Calculated properties

LAK on r2SCAN geometries gives an O vacancy (charge +1; the missing O was bonded to 2 In and 1 Ga; nearest metals In at 1.9 Å, In at 2.0 Å, Ga at 2.6 Å, Ga at 2.7 Å and In at 3.5 Å) in InGaZnO4 in the amorphous state (remark: not checked against measurements; a learned potential made the glass) a square root of the second central moment of the full EPR spectrum due to In, Ga and H hyperfine interactions of 322.9 mT, a root-mean-square width of the entire electron spin resonance spectrum arising from indium, gallium and hydrogen hyperfine interactions (neglecting the nucleus that broadens it most) of 166.8 mT and a spin-density participation ratio normalised to a cell of about 170 atoms of 0.051.